Simulation summary

Ti$_2$SnO$_6$ in P$\bar{3}$1m, No. 162, tin-on-titanium antisite (SnTi), in the growth that favours it most by r2SCAN with HSE06 band edges -> formation energy in the 0 charge state with the Fermi level at the valence band maximum 0.67 eV
Pr$_2$MoB$_2$O$_9$ in P$\bar{1}$, No. 2, boron-site beryllium (BeB), site 2i at 0.24 0.75 0.84 by r2SCAN with HSE06 band edges -> ZPL of the conduction-band-to-defect transition (initial charge state 0) 3.48 eV, relaxation energy for electron capture in charge state 0 1.54 eV, ⟨ħω⟩ (e⁻ capture, initial q = 0) 64 meV, lower limit of the Huang-Rhys parameter for electron capture at q = 0 24.2, classical barrier height E$_b$ for radiationless electron capture at defect charge 0 0.61 eV, emission peak energy for radiative electron capture in charge state 0 1.93 eV
K2Ca6Si4O15 in P2/c, Ba on K's site, in the growth that favours it most by r2SCAN with HSE06 band edges -> ΔH$_f$ (E$_F$ = E$_{VBM}$ + E$_g$/2) -0.31 eV
hexagonal La$_2$O$_3$, strontium–nitrogen complex (SrLa–NO) by PBE0 -> pairing energy (positive if bound) for $\mathrm{N_{O}}^{×}$ + $\mathrm{Sr_{La}}$′ → ($\mathrm{N_{O}}$-$\mathrm{Sr_{La}}$)′ -0.01 eV, pairing energy (positive if bound) for $\mathrm{N_{O}}$′ + $\mathrm{Sr_{La}}$′ → ($\mathrm{N_{O}}$-$\mathrm{Sr_{La}}$)′′ -0.22 eV
wurtzite AlN, nitrogen–oxygen complex ($\mathrm{N_{i}}$–$\mathrm{O_{N}}$) by HSE06 -> pairing energy (positive if bound) for Fermi energy at mid-gap 1.26 eV, pairing energy (positive if bound) for neutral defects 3.86 eV
beta-CaB$_4$O$_7$, vacancy on the oxygen sublattice (VO), site 2a at 0 0.78 0.6 by r2SCAN with HSE06 band edges -> unpaired-electron count n$_{unp}$ at a net charge of +2 0.00, unpaired-electron count n$_{unp}$ at a net charge of 0 0.00, unpaired-electron count n$_{unp}$ at a net charge of -1 1, unpaired-electron count n$_{unp}$ at a net charge of -2 0.00
(001) GeTaS$_3$ surface in Pnma, No. 62, terminated by S (out of TaS$_2$) over Ge, S, TaS (out of TaS$_2$) and TaS$_2$ by r2SCAN+rVV10 -> out-of-plane displacement of outer sulfur atoms (positive away from the slab centre) 0.12 Å
Ba4ErRu3O12 in Cm, (11-1) surface, ending in BaO over BaO3, from the bulk band edges by r²SCAN (remark: 4f levels left out) -> E$_{vac}$ − E$_{CBM}$ 3.1 eV